DFT results

formula	space group	case	functional	energy relative to the unstrained cell [meV/atom]	uniaxial stress, positive in tension [GPa]
K$_{2}$SnAs$_{2}$	Ibam	uniaxial [010] strain of +0.8%	CHGNet 0.3.0+D3(BJ) (machine-learned potential)	0.092	0.099